Calculated properties

At the r²SCAN level, PrZn2 [Imma] shows a compression modulus of 56 GPa.